Q: What does HSE06 ΔSCF on r2SCAN+rVV10 geometries give for a Cl atom (bonded to Si; accepting an H bond from O) of intact adsorbed SiH2Cl2 on am-Al2O3 with a surface OH concentration of 7.2 per nm² (at a coverage of 0.90/nm²) (remark: its lab check passed, but had no case like this; one small patch, and a learned potential made the glass; the surface is metastable, as it has a lower form; a bond of the surface opens)?
A: The Cl 2p3/2 XPS peak position on a binding-energy scale zeroed at the adsorbate-free surface's vacuum level and calibrated with one measured line is 204.83 eV.

Task: estimate the r2SCAN ΔSCF on r2SCAN+rVV10 geometries result for a Cl atom (bonded to Si, and to Ir of the surface; Cl-Si 2.43 Å, Cl-surface Ir 2.42 Å; one of 2 alike) of intact adsorbed SiHCl3 on clean Ir(111) (at a coverage of 0.98/nm²) (remark: its lab check passed, but had no case like this; partly dissociated, with a bond stretched by over 18%; at best metastable, as a reacted form is lower).
Answer: Cl 2p3/2 core-level binding energy relative to EF (calibrated against one experimental peak) 198.07 eV

Task: estimate the PBEsol ΔSCF on r2SCAN+rVV10 geometries result for a Cl atom (bonded to Ga of the surface) of the adsorbed product of the step HfCl4 → HfCl3* + Cl* on clean (10-10)-oriented GaN surface (at a coverage of 1.01/nm²) (remark: its lab check passed, but had no case like this; the product may have lower forms).
Answer: Cl 2p3/2 XPS peak position on a binding-energy scale zeroed at the adsorbate-free surface's vacuum level and calibrated with one measured line 203.15 eV

Task: estimate the HSE06 ΔSCF on r2SCAN+rVV10 geometries result for a Cl atom (bonded to Si; one of 2 alike) of intact adsorbed SiHCl3 on NH2- and H-passivated Si(100)-2×1 (one of each per dimer, NH2 lining one side of the row and H the other) (at a coverage of 0.85/nm²) (remark: its lab check passed, but had no case like this).
Answer: Cl 2p3/2 XPS peak position on a binding-energy scale zeroed at the adsorbate-free surface's vacuum level and calibrated with one measured line 203.81 eV

Q: What does r2SCAN ΔSCF on r2SCAN+rVV10 geometries give for a Cl atom (bonded to Si of the surface) of reacted SiCl2 (split into ClSi (on Ni and Si) and Cl (on Si)) on bare NiSi(010), in the setting Pnma, whose b is the shortest axis (coverage 0.89 per nm²) (remark: its lab check passed, but had no case like this; the thin slab distorts; the surface is metastable, as it has a lower form; other products may be lower)?
A: The Cl 2p3/2 core-level binding energy relative to EF (calibrated against one experimental peak) is 198.60 eV.

Task: estimate the HSE06 ΔSCF on r2SCAN+rVV10 geometries result for a Cl atom (bonded to B) of intact adsorbed BCl3 on pristine surface of amorphous InGaZnO4 (at a coverage of 0.86/nm²) (remark: its lab check passed, but had no case like this; one small patch, and a learned potential made the glass; partly dissociated, with a bond stretched by over 18%; at best metastable, as a reacted form is lower).
Answer: Cl 2p3/2 XPS peak position on a binding-energy scale zeroed at the adsorbate-free surface's vacuum level and calibrated with one measured line 205.29 eV

Task: estimate the r2SCAN ΔSCF on r2SCAN+rVV10 geometries result for a Cl atom (bonded to Mo) of intact adsorbed MoO2Cl2 on am-HfO2 with a surface OH concentration of 6.7 per nm² (at a coverage of 0.84/nm²) (remark: its lab check passed, but had no case like this; one small patch, and a learned potential made the glass).
Answer: Cl 2p3/2 XPS peak position on a binding-energy scale zeroed at the adsorbate-free surface's vacuum level and calibrated with one measured line 203.60 eV

Q: What does HSE06 ΔSCF on r2SCAN+rVV10 geometries give for a Cl atom (bonded to Zr of the surface; accepting 2 H bonds from O) of reacted SiMe3Cl (split into C3H9Si (on O) and Cl (on Zr)) on hydroxylated monoclinic ZrO2(-111), with 4.5 bridging OH per nm² (coverage 0.75 per nm²) (remark: its lab check passed, but had no case like this; other products may be lower)?
A: The Cl 2p3/2 XPS peak position on a binding-energy scale zeroed at the adsorbate-free surface's vacuum level and calibrated with one measured line is 202.61 eV.

Q: What does PBEsol ΔSCF on r2SCAN+rVV10 geometries give for a Cl atom (bonded to 3 Rh of the surface) of reacted SiCl2 (split into ClSi (on Rh) and Cl (on Rh)) on clean Rh(111) (at a coverage of 1.01/nm²) (remark: its lab check passed, but had no case like this; other products may be lower)?
A: The Cl 2p3/2 core-level binding energy relative to EF (calibrated against one experimental peak) is 198.74 eV.

Task: estimate the PBEsol ΔSCF on r2SCAN+rVV10 geometries result for a Cl atom (in Cl3Hf; bonded to Hf) of the adsorbed product of the step HfCl4 → HfCl3* + Cl* on bare Cu2O(111) (coverage 0.81 per nm²) (remark: its lab check passed, but had no case like this; another termination may be more stable; the surface is metastable, as it has a lower form; the product may have lower forms; less sure, as electrons probably drifted into a level that the hole pulls down).
Answer: Cl 2p3/2 XPS peak position on a binding-energy scale zeroed at the adsorbate-free surface's vacuum level and calibrated with one measured line 203.55 eV

Q: What does PBEsol ΔSCF on r2SCAN+rVV10 geometries give for a Cl atom (bonded to Hf, and to 2 Mo of the surface) of intact adsorbed HfCl4 on Mo(110), with half a layer of O in threefold hollows (2×1) (coverage 0.89 per nm²) (remark: its lab check passed, but had no case like this; at best metastable, as a reacted form is lower)?
A: The Cl 2p3/2 core-level binding energy relative to EF (calibrated against one experimental peak) is 198.96 eV.

Q: What does RPBE ΔSCF on r2SCAN+rVV10 geometries give for a Cl atom (bonded to Al and 2 Ru of the surface; one of 2 alike) of reacted SiMe2Cl2 (split into C2H6Si (on Ru) and 2 × Cl (on Al and Ru)) on clean (110)-oriented RuAl surface (at a coverage of 1.00/nm²) (remark: its lab check passed, but had no case like this; other products may be lower)?
A: The Cl 2p3/2 core-level binding energy relative to EF (calibrated against one experimental peak) is 198.89 eV.

Task: estimate the RPBE ΔSCF on r2SCAN+rVV10 geometries result for a Cl atom (bonded to Si) of intact adsorbed Si(nPr)Cl3 on bare Ru(0001) (coverage 0.99 per nm²) (remark: its lab check passed, but had no case like this; at best metastable, as a reacted form is lower; the hole is probably overscreened in this small cell; a charge-transfer final state, so the main line may lie higher).
Answer: Cl 2p3/2 core-level binding energy relative to EF (calibrated against one experimental peak) 200.54 eV

Q: What does r2SCAN ΔSCF on r2SCAN+rVV10 geometries give for a Cl atom (in C2H6ClSi; bonded to Si; accepting an H bond from N) of the adsorbed product of the step N-H* + SiMe3Cl → N-SiMe2Cl* + CH4 on (0001) face of beta-Si3N4 bearing 6.0 NH2 and 6.0 NH species per square nanometre (at a coverage of 0.67/nm²) (remark: its lab check passed, but had no case like this; the product may have lower forms)?
A: The Cl 2p3/2 XPS peak position on a binding-energy scale zeroed at the adsorbate-free surface's vacuum level and calibrated with one measured line is 203.76 eV.

Task: estimate the HSE06 ΔSCF on r2SCAN+rVV10 geometries result for a Cl atom (in Cl2HHfSe; bonded to Hf; one of 2 alike) of the adsorbed product of the step O-HfCl3* + H2Se → O-HfCl2(SeH)* + HCl (earlier: HfCl4 binds at O-H and loses Cl as HCl) on SiO2(101) (α-cristobalite, single SiOH: 4.9 nm⁻²) (at a coverage of 0.61/nm²) (remark: its lab check passed, but had no case like this; the product may have lower forms).
Answer: Cl 2p3/2 XPS peak position on a binding-energy scale zeroed at the adsorbate-free surface's vacuum level and calibrated with one measured line 204.64 eV

Q: What does PBEsol ΔSCF on r2SCAN+rVV10 geometries give for a Cl atom (in Cl2MoO; bonded to Mo, and to Co of the surface) of reacted MoOCl4 (split into Cl2MoO (on Co) and 2 × Cl (on Co)) on clean Co(0001) (at a coverage of 1.19/nm²) (remark: its lab check passed, but had no case like this; other products may be lower)?
A: The Cl 2p3/2 core-level binding energy relative to EF (calibrated against one experimental peak) is 198.76 eV.

Q: What does PBEsol ΔSCF on r2SCAN+rVV10 geometries give for a Cl atom (in Cl3Ge; bonded to Ge; one of 3 alike) of reacted GeCl4 (split into Cl3Ge (on Ge) and Cl (on Si)) on Si0.5Ge0.5(100)-2×1 with 1 ML of H (one on every dimer atom) (at a coverage of 0.82/nm²) (remark: its lab check passed, but had no case like this; one random arrangement of the alloy; other products may be lower)?
A: The Cl 2p3/2 XPS peak position on a binding-energy scale zeroed at the adsorbate-free surface's vacuum level and calibrated with one measured line is 203.57 eV.

Q: What does RPBE ΔSCF on r2SCAN+rVV10 geometries give for a Cl atom (in Cl4Mo; bonded to Mo; one of 2 alike) of the adsorbed product of the step MoCl5 → MoCl4* + Cl* on clean Al(111) (at a coverage of 0.91/nm²) (remark: its lab check passed, but had no case like this; the product may have lower forms)?
A: The Cl 2p3/2 core-level binding energy relative to EF (calibrated against one experimental peak) is 198.11 eV.

Q: What does HSE06 ΔSCF on r2SCAN+rVV10 geometries give for a Cl atom (bonded to Ti, and to Mg of the surface; one of 4 alike) of intact adsorbed TiCl4 on clean (100)-oriented MgO surface (at a coverage of 0.71/nm²) (remark: its lab check passed, but had no case like this; a bond of the surface opens)?
A: The Cl 2p3/2 XPS peak position on a binding-energy scale zeroed at the adsorbate-free surface's vacuum level and calibrated with one measured line is 203.34 eV.

Q: What does HSE06 ΔSCF on r2SCAN+rVV10 geometries give for a Cl atom (bonded to 2 Al; one of 2 alike) of gaseous aluminium trichloride dimer (Al2Cl6) (isolated molecule) (remark: its lab check passed, but lacked some of these elements)?
A: The Cl 2p3/2 BE (vs. E_vac, one-point calibration to experiment) is 207.52 eV and the chemical shift ΔEb of the chlorine 2p3/2 binding energy relative to chlorine bonded to hydrogen in HCl vapour is 0.13 eV.

Task: estimate the RPBE ΔSCF on r2SCAN+rVV10 geometries result for a Cl atom (bonded to 3 Cu of the surface) of the adsorbed product of the step MoCl5 → MoCl4* + Cl* on bare Cu(111) (coverage 1.14 per nm²) (remark: its lab check passed, but had no case like this; the product may have lower forms).
Answer: Cl 2p3/2 core-level binding energy relative to EF (calibrated against one experimental peak) 198.35 eV

Task: estimate the r2SCAN ΔSCF on r2SCAN+rVV10 geometries result for a Cl atom (bonded to Ta) of intact adsorbed TaCl5 on clean (110)-oriented NiAl surface (at a coverage of 1.08/nm²) (remark: its lab check passed, but had no case like this; a charge-transfer final state, so the main line may lie higher).
Answer: Cl 2p3/2 core-level binding energy relative to EF (calibrated against one experimental peak) 197.65 eV

Q: What does r2SCAN ΔSCF on r2SCAN+rVV10 geometries give for a Cl atom (in Cl2Ti; bonded to Ti; accepting an H bond from O; one of 2 alike) of the adsorbed product of the step O-H* + O-TiCl3* → (O)2TiCl2* + HCl (earlier: TiCl4 binds at O-H and loses Cl as HCl) on hydroxylated anatase TiO2(001), with 4.7 terminal OH per nm² (coverage 0.78 per nm²) (remark: its lab check passed, but had no case like this; the real surface's full reconstruction is left out; the product may have lower forms)?
A: The Cl 2p3/2 XPS peak position on a binding-energy scale zeroed at the adsorbate-free surface's vacuum level and calibrated with one measured line is 204.43 eV.

Task: estimate the PBEsol ΔSCF on r2SCAN+rVV10 geometries result for a Cl atom (bonded to Ti of the surface) of reacted SiH2Cl2 (split into ClH2Si (on Ti) and Cl (on Ti)) on clean (100)-oriented TiN surface (at a coverage of 0.86/nm²) (remark: its lab check passed, but had no case like this; other products may be lower).
Answer: Cl 2p3/2 core-level binding energy relative to EF (calibrated against one experimental peak) 197.97 eV